r²SCAN+rVV10 gives the band of the Si-O stretch of OH bonded to Si (mixed with the motion of the slab's own bonds; one mode per cell) at the reacting site before the step O-MoCl4* + H2S → O-MoCl3(SH)* + HCl (earlier: MoCl5 binds at O-H and loses Cl as HCl) on α-cristobalite SiO2(101) with 4.9 single silanols per nm² (1.6 nm² cell) (remark: not checked against measurements) an out-of-plane IR intensity per cell of 18 km/mol.